First-principles data

Q: What does DFT (PBE) give for copper pyroarsenate in C2 ((100)-plane biaxial strain: +2%, cell clamped out of plane) (remark: not the ground state)?
A: The electronic DOS in a window of about ±0.4 eV centered on the Fermi energy is 0.180 states/eV per atom, the spin polarisation near the Fermi level is -4.44 %, the largest atomic spin magnetic moment is 0.575 μ_B and the mean in-plane normal stress in the tension-positive convention is 3.672 GPa.